First-principles data

With r2SCAN+rVV10, we obtain for BF3 adsorbate on a clean MgO(100) substrate (molecular adsorption, coverage 0.71 nm⁻²) a shortest bond length between an F atom of the adsorbate and an Mg atom of the surface of 2.06 Å, a shortest bond length between an B atom of the adsorbate and an O atom of the surface of 1.46 Å and a largest change in B-F bond length on adsorption of 0.119 Å.